Calculated properties

crystal & space group & case & theory & remark & result & observed \\
\hline
FeB-type TiSi & - & (001) in-plane biaxial strain of -0.5% & WC & - & average DOS within approximately ±0.2 eV of the Fermi level 0.312 states/eV per atom & - \\
LaIrSb & P63/mmc & - & PBEsol & - & average DOS within approximately ±0.2 eV of the Fermi level 0.946 states/eV per atom; G_Hill 17.41 GPa; VRH-averaged elastic modulus E 49.31 GPa; elastic stiffness coefficient c11 174.9 GPa; elastic stiffness coefficient c12 164.7 GPa; elastic stiffness coefficient c13 73.31 GPa & - \\
cubic Ca3MgO & Pm-3m & constrained to the Ba3MgO lattice & r2SCAN+D3(BJ) & - & average DOS within approximately ±0.2 eV of the Fermi level 0.512 states/eV per atom & - \\
orthorhombic Nb2PtPd3 & Pmm2 & - & r2SCAN & - & average DOS within approximately ±0.2 eV of the Fermi level 0.596 states/eV per atom & - \\
trigonal CaLaPd2As2 & P-3m1 & - & r2SCAN+D3(BJ) & - & average DOS within approximately ±0.2 eV of the Fermi level 0.259 states/eV per atom & - \\
orthorhombic YNiB2 & Amm2 & [100] axis strained uniaxially by +2.25% & r2SCAN+rVV10 & - & average DOS within approximately ±0.2 eV of the Fermi level 0.555 states/eV per atom; Fermi velocity averaged over the Fermi surface 2.841 10⁵ m/s; strain energy 3.674 meV per atom; uniaxial tensile stress (negative in compression) 3.760 GPa & - \\
Sc3NiCu2 & Cmmm & -1.5% biaxial strain in the (001) plane & PBEsol & - & average DOS within approximately ±0.2 eV of the Fermi level 0.685 states/eV per atom; average in-plane stress (tensile positive) -2.225 GPa & - \\
La3As2Bi & P-3m1 & - & HSE06 & - & average DOS within approximately ±0.2 eV of the Fermi level 0.097 states/eV per atom & - \\
monoclinic PtAgCu2 & P2/m & - & revTPSS & - & average DOS within approximately ±0.2 eV of the Fermi level 0.346 states/eV per atom; Fermi velocity averaged over the Fermi surface 7.224 10⁵ m/s & - \\
tetragonal ZrIr2Zn & P4/mmm & (110) in-plane biaxial strain of +0.75% & WC & - & average DOS within approximately ±0.2 eV of the Fermi level 0.231 states/eV per atom; Fermi velocity averaged over the Fermi surface 5.659 10⁵ m/s & - \\
LaC2 & I4/mmm & on the lattice of EuC2 & LDA+U & - & average DOS within approximately ±0.2 eV of the Fermi level 0.307 states/eV per atom; Fermi velocity averaged over the Fermi surface 7.791 10⁵ m/s & - \\
beta-MoB & - & (100) in-plane biaxial strain of +3.6% & r2SCAN & - & average DOS within approximately ±0.2 eV of the Fermi level 0.462 states/eV per atom; Fermi velocity averaged over the Fermi surface 5.840 10⁵ m/s; strain energy 49.58 meV per atom; average in-plane stress (tensile positive) 20.35 GPa & - \\
TaCu3Zn2 & P4/mmm & - & PBEsol & - & average DOS within approximately ±0.2 eV of the Fermi level 0.404 states/eV per atom; isotropically averaged Drude plasma energy 6.428 eV; free-carrier plasma energy in the ab plane 7.214 eV; free-carrier plasma energy in the c direction 4.457 eV; orientation-averaged ρλ product 9.117 10⁻¹⁶ Ω m²; in-plane ρλ product 7.138 10⁻¹⁶ Ω m² & - \\
C49 HfSi2 & - & - & LDA (VWN) & - & average DOS within approximately ±0.2 eV of the Fermi level 0.258 states/eV per atom & - \\
L11 PtPd & - & - & LDA & - & average DOS within approximately ±0.2 eV of the Fermi level 1.821 states/eV per atom; Fermi velocity averaged over the Fermi surface 3.630 10⁵ m/s & - \\
tetragonal Co2PtAl3 & P4/mmm & - & HSE06 & - & average DOS within approximately ±0.2 eV of the Fermi level 0.176 states/eV per atom; G_Hill 119.3 GPa; VRH-averaged elastic modulus E 299.3 GPa; elastic stiffness coefficient c11 401.9 GPa; elastic stiffness coefficient c12 76.01 GPa; elastic stiffness coefficient c13 142.2 GPa & - \\
hexagonal FeB & P-6m2 & - & PBEsol & - & average DOS within approximately ±0.2 eV of the Fermi level 0.432 states/eV per atom; Fermi velocity averaged over the Fermi surface 3.684 10⁵ m/s & - \\
orthorhombic VAu & Pmma & - & r2SCAN & - & average DOS within approximately ±0.2 eV of the Fermi level 0.984 states/eV per atom; Fermi velocity averaged over the Fermi surface 2.871 10⁵ m/s & - \\
monoclinic NiV2Te4 & C2/m & - & r2SCAN+rVV10 & - & average DOS within approximately ±0.2 eV of the Fermi level 0.746 states/eV per atom & - \\
tetragonal ScRhPt2 & P4/mmm & [100] axis strained uniaxially by -2% & optB88-vdW & - & average DOS within approximately ±0.2 eV of the Fermi level 0.890 states/eV per atom; Fermi velocity averaged over the Fermi surface 4.069 10⁵ m/s; strain energy 3.849 meV per atom; uniaxial tensile stress (negative in compression) -3.844 GPa & - \\
monoclinic ordered Sn0.5Ge0.5 & C2/m & at p = 6 GPa & PBEsol & - & average DOS within approximately ±0.2 eV of the Fermi level 0.018 states/eV per atom & - \\
BaEu4Cd & P4/mmm & on the lattice of BaEu4Y & PBEsol & - & average DOS within approximately ±0.2 eV of the Fermi level 1.639 states/eV per atom; spin polarization P close to the Fermi level 49.55 %; largest on-site spin moment 7.360 μ_B & - \\
tetragonal Y3Ru2Ni & P4/mmm & +2% (110) biaxial strain, out-of-plane dimension fixed & r2SCAN & - & average DOS within approximately ±0.2 eV of the Fermi level 0.446 states/eV per atom; strain energy 11.24 meV per atom; average in-plane stress (tensile positive) 4.380 GPa & - \\
GaAl3N3Sb & P3m1 & - & HSE06 & - & average DOS within approximately ±0.2 eV of the Fermi level 0.105 states/eV per atom & - \\
tetragonal TiTaNiAu & P4mm & - & LAK & - & average DOS within approximately ±0.2 eV of the Fermi level 0.470 states/eV per atom; Fermi velocity averaged over the Fermi surface 4.486 10⁵ m/s & - \\
tetragonal IrIn6 & P4/mmm & at p = 4 GPa & r2SCAN+SOC & doubtful & average DOS within approximately ±0.2 eV of the Fermi level 0.450 states/eV per atom & - \\
Hf3CO2 & Immm & +2% biaxial strain in the (001) plane, other dimensions held & vdW-DF-cx & - & average DOS within approximately ±0.2 eV of the Fermi level 0.329 states/eV per atom & - \\
rhombohedral Sc2PO & R-3m & - & optB88-vdW & - & average DOS within approximately ±0.2 eV of the Fermi level 0.372 states/eV per atom; Fermi velocity averaged over the Fermi surface 5.182 10⁵ m/s & - \\
orthorhombic Ti2V & Cmcm & - & r2SCAN+SOC & - & average DOS within approximately ±0.2 eV of the Fermi level 1.212 states/eV per atom & - \\
orthorhombic TiHf2NbC4 & Pmm2 & - & optPBE-vdW & - & average DOS within approximately ±0.2 eV of the Fermi level 0.246 states/eV per atom & - \\
hexagonal NaAlSi & P-6m2 & - & HSE06 & - & average DOS within approximately ±0.2 eV of the Fermi level 0.166 states/eV per atom; Fermi velocity averaged over the Fermi surface 5.118 10⁵ m/s & - \\
cubic MnAl & Pm-3m & (111) in-plane biaxial strain of -1% & SCAN+rVV10 & - & average DOS within approximately ±0.2 eV of the Fermi level 0.526 states/eV per atom; Fermi velocity averaged over the Fermi surface 5.290 10⁵ m/s; spin polarization P close to the Fermi level -40.40 %; largest on-site spin moment 3.272 μ_B; average in-plane stress (tensile positive) -2.209 GPa & unstrained MnAl (τ, P4/mmm): ordered moment = 1.94 μB (for Mn) \\